DFT results

| crystal | space group | functional | result |
|---|---|---|---|
| Ba₂Ag₂F₇ | C2/m | DFT (r2SCAN) | elastic tensor component C46 -9.9 GPa |
| ScHf3Pt4 | Pm | DFT (r2SCAN) | elastic tensor component C44 73.6 GPa; elastic tensor component C55 27.9 GPa; elastic tensor component C66 61.1 GPa; elastic tensor component C15 2.9 GPa; elastic tensor component C25 4.4 GPa; elastic tensor component C35 3.4 GPa |
| Yb(CH₃ON)₂(HCO₂)₃ | C2 | DFT (r2SCAN) | elastic tensor component C44 14.4 GPa; elastic tensor component C55 12.1 GPa; elastic tensor component C66 24.2 GPa; elastic tensor component C15 0.6 GPa; elastic tensor component C25 -0.4 GPa; elastic tensor component C35 -1.0 GPa |
| LaNi₃In₆ | Pmmn | DFT (r2SCAN) | elastic tensor component C11 150 GPa; elastic tensor component C12 67.4 GPa; elastic tensor component C13 50.5 GPa; elastic tensor component C22 144 GPa; elastic tensor component C23 56.2 GPa; elastic tensor component C33 128 GPa |
| CaSc₂Te₄ | P2/m | r2SCAN+rVV10 | elastic tensor component C11 85.8 GPa; elastic tensor component C12 21.3 GPa; elastic tensor component C13 26.4 GPa; elastic tensor component C22 82.7 GPa; elastic tensor component C23 21.5 GPa; elastic tensor component C33 57.9 GPa |
| Y₂MnS₄ | Cmc2₁ | DFT (r2SCAN) | elastic tensor component C44 39.9 GPa; elastic tensor component C55 23.5 GPa; elastic tensor component C66 37.8 GPa |
| NaPmPt₄ | F4̄3m | DFT (r2SCAN) | elastic tensor component C11 230 GPa; elastic tensor component C12 122 GPa; elastic tensor component C44 82.0 GPa |
| ScCoRuAl | F-43m | DFT (r2SCAN) | elastic tensor component C11 235 GPa; elastic tensor component C12 79.1 GPa; elastic tensor component C44 61.3 GPa |